[r²SCAN] (101)-oriented tetragonal zinc aluminum selenide surface (space group I-42m), 4.9 Å thin film: surface energy γ = 0.5 J m-2
[PBEsol] (10-10)-oriented hexagonal ZnPtSr surface (space group P-62m), 18.8 Å thin film: surface energy γ = 0.9 J m-2
[r²SCAN+SOC] BeZnSn2As4 (space group I-4), (100) surface, 8.6 Å film (remark: doubtful: it includes the strain energy of another functional's geometry): surface energy γ = 0.9 J m-2
[r²SCAN] (100)-oriented D022 niobium trialuminide surface (space group I4/mmm), 5.7 Å thin film: surface energy γ = 2.2 J m-2
[HSE06] (010)-oriented monoclinic Ni3W4 surface (space group Cm), 5.3 Å thin film (remark: doubtful: it includes the strain energy of another functional's geometry): surface energy γ = 2.6 J m-2
[mBEEF] (010)-oriented orthorhombic Na2CsH3 surface (space group Immm), 9.5 Å thin film (remark: doubtful: it includes the strain energy of another functional's geometry): surface energy γ = 0.2 J m-2
[PBEsol] (100)-oriented monoclinic ordered In0.4Al0.6P surface (space group C2), 17.8 Å thin film: surface energy γ = 1.1 J m-2
[HSE06] (001)-oriented orthorhombic AuLa2 surface (space group Pnma), 4.7 Å thin film (remark: doubtful: it includes the strain energy of another functional's geometry): surface energy γ = 0.7 J m-2
[HISS] (110)-oriented tetragonal AuNb8 surface (space group I4/mmm), 13.7 Å thin film (remark: doubtful: it includes the strain energy of another functional's geometry): surface energy γ = 2.9 J m-2
[vdW-DF3-opt1] Rh5NiIn6 (space group P2/m), (001) surface, 20.5 Å film (remark: doubtful: it includes the strain energy of another functional's geometry): surface energy γ = 1.3 J m-2
[MACE-MPA-0 (machine-learned potential)] (110)-oriented tetragonal ordered MgSe0.5Te0.5 surface (space group I-42d), 13.1 Å thin film: surface energy γ = 0.4 J m-2
[PBEsol] CaPtAl4 (space group Cmcm), (110) surface, 8.1 Å film: surface energy γ = 1.4 J m-2
[HSE12] (100)-oriented tetragonal SnNi2La2 surface (space group P4/mbm), 3.7 Å thin film (remark: doubtful: it includes the strain energy of another functional's geometry): surface energy γ = 1.1 J m-2
[HISS] (11-20)-oriented hexagonal scandium monotelluride surface (space group P63/mmc), 4.1 Å thin film (remark: doubtful: it includes the strain energy of another functional's geometry): surface energy γ = 0.4 J m-2
[HISS] (010)-oriented monoclinic AuFeLa3 surface (space group C2/m), 5.7 Å thin film (remark: doubtful: it includes the strain energy of another functional's geometry): surface energy γ = 1.1 J m-2
[r²SCAN] (110)-oriented orthorhombic Sn4Co surface (space group Ccce), 8.2 Å thin film: surface energy γ = 0.7 J m-2